When W on Zr's site in free-standing monolayer 1T-ZrS2 is calculated with DFT-HSE06 (remark: such sites, shapes and spins missed their lab check), the N_↑ − N_↓ (q = +2) is 0.0 μ_B, the d(W–S) to the nearest neighbour at q = +2 is 2.27 angstrom, the QB(W) at q = +2 is 2.03 e, the N_↑ − N_↓ (q = +1) is 1 μ_B, the N_↑ − N_↓ (q = 0) is 2 μ_B and the d(W–S) to the nearest neighbour at q = 0 is 2.45 angstrom.
We ran r2SCAN+rVV10 on RuCpEt(CO)2 adsorbed on Si(100)-(2×1), with one H on each dimer atom (molecular adsorption, coverage 0.85 nm⁻²) and found that its minimum non-bonding separation of adsorbate Ru from surface H is 3.24 angstrom, its largest adsorption-induced change in C-C bond length is 0.021 angstrom and its largest change in ruthenium-carbon bond length on adsorption is 0.013 angstrom.
We ran r2SCAN+rVV10 on r2SCAN geometries on magnesium interstitial in amorphous MgSiO3 (Fermi level in the centre of the gap) (remark: not checked against measurements; a learned potential made the glass) and found that its preferred charge state is 2 e.
When wurtzite AlN doped with 4.17% B on the cation sites ((0001) film, +1% biaxial strain, Al46B2N48 SQS cell, homogeneous polarization switching via the h-BN-like structure) is calculated with DFT-PBEsol (remark: the same calculation in r2SCAN+rVV10 missed its lab check; real films switch at far lower fields), the intrinsic coercive field for forward switching, from the steepest slope of the energy path is 31.2 MV/cm and the intrinsic switching field from the maximum slope of the energy path, backward is 31.2 MV/cm.
When wurtzite AlN co-doped with Zn (8.33% of cation sites) and Si (8.33% of cation sites) ((0001) growth plane, -3% biaxial strain, disorder represented by a single quasi-random Al40Zn4Si4N48 supercell) is calculated with DFT-r2SCAN (remark: not checked against measurements), the a is 3.012 angstrom and the unit-cell parameter c is 5.074 angstrom.
When one Ne atom in glassy Al2O3 (lowest-energy site in one cell, centered 2.34 Å from the nearest atom of the pristine glass, shortest contact Ne–Al 2.38 Å) is calculated with r2SCAN+rVV10 (remark: not checked against measurements; a learned potential made the glass), the E_sol (vs. free gas, < 0 if bound) is 0.38 eV and the zero-point energy (ZPE) contribution to the energy of solution is 0.04 eV.
When vacancy-mediated indium diffusion on the titanium sublattice in rocksalt titanium nitride (path: the lowest for long-range travel) is calculated with DFT-PBEsol (remark: a rival form or path lies close; not checked against measurements), the lowest principal value of the migration dipole tensor, P_saddle − ⟨P_ground⟩ with the ground state averaged over its orientations (positive when it dilates the lattice) is 4.5 eV, the middle principal value of the elastic dipole difference between the transition state and the orientational average of the ground state, positive for expansion is 4.8 eV and the largest eigenvalue of ΔPij = Pij(saddle) − ⟨Pij(ground state)⟩ averaged over orientations (positive for lattice expansion) is 27.1 eV.
When gaseous 1,2,4,5-C6H2F4⁻ (doublet, anion of: 1,2,4,5-tetrafluorobenzene) is calculated with ωB97X-D3(BJ) (remark: the ion is at best metastable), the Hirshfeld partial charge on each fluorine atom is -0.12 e, the Hirshfeld charge on each C atom that bears no H is -0.04 e, the Hirshfeld (stockholder) charge of each CH group is -0.19 e, the Hirshfeld spin population ρ_spin of each F is 0.01, the Hirshfeld spin population on each C atom that bears no H is 0.08 and the Hirshfeld spin population of each CH fragment is 0.31.
When H3PO4-mediated Si–N bond hydrolysis in Si(CH3)2(NH2)–NHSiH3 (SiCN cluster model) in water (3 additional explicit water molecules, 1 M etchant, associative pathway, not the lowest path found) is calculated with ωB97M-V/C-PCM//B3LYP-D4 (remark: this method missed its lab check; ωB97M-V's Si-N barriers are far below those from measured etch rates), the overall free-energy barrier ΔG‡ (25 °C, largest climb from the reactants or any earlier minimum) is 54.1 kJ mol⁻¹.
We ran PBE0-D3(BJ)//ωB97X-D3(BJ) on the gas-phase dissociation ZrCl4(AsH3) → ZrCl3(AsH3) + Cl (remark: not checked against measurements) and found that its 0 K bond dissociation energy is 4.69 eV.
When gaseous As(SiMe3)Cl2 is calculated with PBE0-D3(BJ), the d(As-Si), centre to ligand is 2.411 angstrom, the d(As-Cl), centre to ligand is 2.196 angstrom, the partial charge on the central As from IAO population analysis is 0.41 e and the QTAIM charge on the central As is 0.42 e.
We ran DFT-r2SCAN on a Ga atom (bonded to 4 O; to 5 O without the defect; 3.89 Å from the defect) at an O vacancy (charge +2; the missing O was bonded to 2 In, 1 Ga and 1 Zn; nearest metals Zn at 1.9 Å, Ga at 2.0 Å, In at 2.4 Å, In at 2.6 Å and Ga at 3.3 Å) in amorphous InGaZnO_x (In/Ga/Zn molar ratio 2/1/2) (remark: not checked against measurements; a learned potential made the glass; without the cell's charged background, about 0.2 eV higher per unit of positive charge; with the core hole its sign may differ) and found that its ΔEB(Ga 1s, initial state) with respect to the pristine-film Ga average is 0.21 eV and its Ga 1s binding energy shift without final-state effects, relative to the same atom in the absence of the defect is -0.06 eV.
When the removal of one surface atom as RuBr3(g) on Br-covered Ru(0001) at a coverage of 7.9 Br atoms/nm², starting from the clean surface (0.76 nm² slab cell) is calculated with RPBE//r2SCAN+rVV10 (remark: not checked against measurements; an upper bound), the energy required for removal at the least strongly held site found, any ligands being taken from the surface is 3.99 eV.
We ran DFT-PBEsol on ferroelectric orthorhombic (Pca2_1) Hf0.25Zr0.75O2 with 6.25% uncompensated oxygen vacancies (per O site) (cell relaxed to zero stress, single Zr24Hf8O60 SQS, all units switched together through Pbcm, oxygen penetrating the cation planes) (remark: the same calculation in r2SCAN+rVV10 missed its lab check; real films switch at far lower fields) and found that its intrinsic coercive field for forward switching, from the steepest slope of the energy path is 12.6 MV/cm and its intrinsic switching field from the maximum slope of the energy path, backward is 11.6 MV/cm.
When P21/c HfO2 with 3.12% of the cations replaced by In and 3.12% by Ta (0 GPa, Hf30InTaO64 quasirandom supercell, single configuration) is calculated with DFT-PBEsol (remark: not checked against measurements), the tr(ε∞)/3 is 4.98.
We ran DFT-PBEsol on wurtzite ZnO with Na on 4.17% of the cation sites and In on 4.17% of the cation sites (stress-free, one quasi-random Zn44Na2In2O48 cell) (remark: not checked against measurements) and found that its k_t² is 8.3 %.
When the homogeneous gas-phase protolytic reaction between WF6 and HI producing WF5I and HF is calculated with PW6B95-D3(BJ)//ωB97X-D3(BJ) (remark: the same calculation in ωB97M-V missed its lab check on activation energies; part of the path wasn't followed, so the barrier may be higher), the ΔH‡(298 K) relative to separated reactants on the singlet surface is 118.3 kJ mol⁻¹.
When Hf0.5Zr0.5O2 in the monoclinic P21/c phase with cation-site fractions of 6.25% Al and 3.12% Ce and a compensating O-site vacancy fraction of 1.56% (0 GPa, Zr15Hf14Al2CeO63 quasirandom supercell, single configuration) is calculated with DFT (LDA) (remark: not checked against measurements), the ΔE vs. Pca2_1 is -34.5 meV per formula unit.
When amorphous indium gallium zinc oxide (In:Ga:Zn = 5:1:6 in atomic ratio) with interstitial hydrogen (average over sites) is calculated with HSE06 + transition-state theory with r2SCAN prefactors (remark: a learned potential made the glass; not checked against measurements; in r2SCAN it would probably ionise first at some sites), the base-10 logarithm of the transition-state-theory rate (per second) of the lowest-barrier H hop between metal neighbors, q = -1, 100 °C is 2.5, the base-10 logarithm of the transition-state-theory rate (per second) of the lowest-barrier H hop between metal neighbors, q = -1, 250 °C is 5.6 and the base-10 logarithm of the transition-state-theory rate (per second) of the lowest-barrier H hop between metal neighbors, q = -1, 400 °C is 7.2.
When monoclinic HfO2 (P21/c) alloyed with Si at 6.25% of the metal sites (εxx = εyy = +2% referred to the polar phase's (001) plane, this phase's own lowest-energy orientation, one SQS realization, Hf30Si2O64) is calculated with HSE06 on r2SCAN+rVV10 geometries (remark: not checked against measurements), the calculated VBM–CBM gap (counting any defect levels) is 5.89 eV.
We ran rev-vdW-DF2//r2SCAN+rVV10 on an inhibitor layer of (dimethylamino)trimethylsilane (bound by SiMe3(NMe2) → SiC5H14N* + ½ H2) on clean copper (110) surface (in-plane cell area 1.08 nm²) (remark: r2SCAN+rVV10 missed its lab check on layers' densities and losses) and found that its reaction energy per added molecule from 0 to 0.9 per nm² is -0.56 eV, its reaction energy per added molecule from 0.9 to 1.9 per nm² is -0.44 eV and its reaction energy per added molecule from 1.9 to 2.8 per nm² is 0.86 eV.
We ran harmonic transition-state theory on RPBE//rev-vdW-DF2 on the reaction SiH4* + Cl* → SiH3* + HCl* on Co/Si-terminated CoSi(100) precovered with 8.5 Cl per nm² (slab cell with a surface area of 1.17 nm²) (remark: the surface itself rearranges; the barrier may be too high, as the path starts above the reactants' lowest state; the layer rearranges into a higher form than its reference, and a lower one may exist) and found that its common logarithm of the rate constant of the back reaction in s⁻¹ per site, at 300 °C and unit coverages is -12.9.
We ran rev-vdW-DF2 on solid Mo(C11H11)(allyl)(CO)2 (C11H11 has SMILES Cc1ccc(C)[c-]2cccc12) (4 formula units per primitive cell of the P21/c molecular crystal) (remark: this method missed its lab check on differences between like compounds; this functional's sublimation energies depend on the pseudopotentials) and found that its magnitude of the static lattice energy (vibrations neglected) is 118.4 kJ mol⁻¹, its enthalpy of sublimation at 298 K, estimated as the static sublimation energy minus 2RT is 113.4 kJ mol⁻¹, its static sublimation energy without molecular relaxation is 120.9 kJ mol⁻¹ and its single-molecule energy change on optimisation in vacuo from the solid-state geometry is -2.5 kJ mol⁻¹.
When an O atom (bonded to 2 In and 1 Ga; 2.89 Å from the defect) at interstitial H (charge -1; as a hydroxyl; nearest metals Zn at 2.5 Å, Ga at 2.6 Å, Zn at 2.6 Å, Ga at 2.8 Å and In at 2.8 Å) in amorphous InGaZnO4 generated with a cooling rate of 270 K/ps is calculated with HSE06 on r2SCAN geometries (remark: such values missed their lab check; a learned potential made the glass; it may ionize in a larger cell; metals trap two of the electrons, and in HSE06 such forms are almost never as stable as charge +1), the ¹⁷O quadrupole coupling constant (C_Q) is 4.01 MHz.